{"compound": "TaW₂S₆", "system": "nanosheet", "method": "PBE+SOC", "remark": "doubtful: it includes the strain energy of another functional's geometry", "mixing energy relative to isostructural WS₂ and TaS₂ sheets [meV atom⁻¹]": 8.375}